{"formula": "CaLaCu2Si2", "sg": "P-3m1", "xc": "DFT (r2SCAN)", "abs. cross section per particle volume (small sphere in water, 400–700 nm) [μm²/μm³]": 24, "abs. cross section per particle volume (small sphere in water, 700–1350 nm) [μm²/μm³]": 6.4}
{"formula": "Hf2PdZn16", "sg": "R3m", "xc": "DFT (r2SCAN)", "nearest-neighbour spacing d(Zn–Zn) [Å]": 2.45, "NN Pd–Zn separation [Å]": 2.62, "NN Hf–Zn separation [Å]": 2.94, "NN Hf–Pd separation [Å]": 3.00}
{"formula": "Cr2Ni3Pt3", "sg": "Pmmm", "xc": "DFT (r2SCAN)", "DOS at the Fermi level [per eV per atom]": 1.13}
{"formula": "Hf2RuPt5", "sg": "Pbam", "xc": "DFT (r2SCAN)", "Hf 5d projected DOS at the Fermi level (states/eV per Hf atom)": 0.15, "Ru 4d projected DOS at the Fermi level (states/eV per Ru atom)": 1.31, "Pt 5d projected DOS at the Fermi level (states/eV per Pt atom)": 0.51}